DFT results

According to DFT (LDA), a neutral vacancy on the cesium sublattice in CsSnFBr2 (space group No. 2) (30 atoms/cell) has a total spin magnetic moment of the cell of 1 μB and a highest spin moment of any atom of 0.377 μB. According to PBEsol+D3, a zinc-on-indium substitution in KInO2 (space group No. 166) (site fraction 1/7) has a total spin magnetic moment of the cell of 1 μB and a highest spin moment of any atom of 0.128 μB. According to TASK, a bismuth-on-tin substitution in Sr2SnO4 (space group No. 64) (site fraction 1/4) has a total spin magnetic moment of the cell of 1 μB and a highest spin moment of any atom of 0.192 μB. According to HSEsol, a fluorine-on-oxygen substitution (3-fold site) in EuTaO4 (space group No. 15) (site fraction 1/16) has a total spin magnetic moment of the cell of 25 μB and a highest spin moment of any atom of 6.264 μB. According to DFT-r2SCAN, a rhenium-on-indium substitution in InAs (3.7% Re doping) (remark: doubtful) has a total spin magnetic moment of the cell of 0.250 μB and a highest spin moment of any atom of 0.139 μB. According to DFT-r2SCAN, a neutral vacancy on the antimony sublattice (8-fold site) in Rb6AlSb3 (space group No. 11) (40 atoms/cell) has a total spin magnetic moment of the cell of 1 μB and a highest spin moment of any atom of 0.182 μB. At the mBEEF level, a nitrogen-on-oxygen substitution (3-fold site) in LiH3O2 (space group No. 12) (site fraction 1/16) shows a total spin magnetic moment of the cell of 1 μB and a highest spin moment of any atom of 0.327 μB. According to HISS, a vanadium-on-titanium substitution in Sr3Ti2RhO9 (space group No. 164) (site fraction 1/6) has a total spin magnetic moment of the cell of 2 μB and a highest spin moment of any atom of 0.420 μB. According to DFT-r2SCAN, Ru substituting for Ir in IrNi7 (space group Fm-3m) (1 in 4) (remark: doubtful) has a total spin magnetic moment of the cell of 25.17 μB. According to DFT-r2SCAN, a neutral vacancy on the chlorine sublattice in cubic perovskite RbMnCl3 (40 atoms/cell) (remark: doubtful: the run may have ended in a false, metastable or unconverged electronic or spin state) has a total spin magnetic moment of the cell of 0.006 μB. According to DFT-HSE06, a phosphorus-on-selenium substitution (site 1 of 2) in Pb2SeTe (space group No. 123) (site fraction 1/6) (remark: doubtful) has a total spin magnetic moment of the cell of 0.000 μB and a highest spin moment of any atom of 0.000 μB. According to GAM, a vanadium-on-chromium substitution in Cu2CoCrO4 (space group No. 12) (site fraction 1/4) has a total spin magnetic moment of the cell of 1 μB and a highest spin moment of any atom of 2.904 μB.